Calculated properties

crystal, system, functional, remark, result
SiO2 on polar 4H-SiC surfaces, O atom (bonded to 2 Si at 1.61 to 1.62 Å with an angle of 165°; 2.9 Å from the defect's centre; 2.5 Å into the amorphous SiO2 from the interface at the Si face (0001) of 4H-SiC) at a Si dangling bond (backed by three C) with added F (charge 0; 0.1 Å into the 4H-SiC from the interface at the Si face (0001) of 4H-SiC) in a stack, HSE06 ΔSCF, atoms' shifts narrowly missed their lab check; one small model of the interface, core-level O 1s binding-energy shift (relative to the mean line inside the amorphous SiO2 without the defect) -0.33 eV
low-density a-InGaZnO4 (ρ = 5.53 g/cm³), "O atom (neighbours Ga at 1.83 Å (which has 4 O), Ga at 1.87 Å (3 O), Zn at 1.90 Å (4 O); 3.48 Å from the defect) at an O vacancy (charge 0; the missing O was bonded to 3 In and 1 Ga; nearest metals In at 1.5 Å, Ga at 1.8 Å, In at 2.6 Å, In at 2.7 Å and Ga at 3.2 Å)", LAK ΔSCF on r2SCAN geometries, not checked against measurements; a learned potential made the glass; includes a lasting rearrangement of the glass, core-level O 1s binding-energy shift (relative to its element's mean in the defect-free film) 0.00 eV
"amorphous mixed oxide of indium, gallium and zinc in the atomic proportions 2:1:3", "O atom (neighbours Zn at 2.01 Å (which has 4 O), Zn at 2.04 Å (5 O), In at 2.12 Å (5 O), In at 2.15 Å (5 O); 2.12 Å from the defect) at an O vacancy (charge +2; the missing O was bonded to 1 In, 1 Ga and 2 Zn; nearest metals Zn at 1.8 Å, In at 2.1 Å, Zn at 2.5 Å, Ga at 2.7 Å and Zn at 3.1 Å)", r2SCAN ΔSCF, "not checked against measurements; a learned potential made the glass; includes a lasting rearrangement of the glass; without the cell's charged background, about 0.2 eV higher per unit of positive charge", core-level O 1s binding-energy shift (relative to its element's mean in the defect-free film) 0.20 eV
α-quartz SiO2, "complex of silicon-site aluminum and oxygen-site carbon, charge +3, atom: O with 1 C at 1.12 Å, part of the defect", HSE06 ΔSCF on r2SCAN geometries, such values missed their lab check, core-level O 1s binding-energy shift (relative to the perfect crystal) 6.97 eV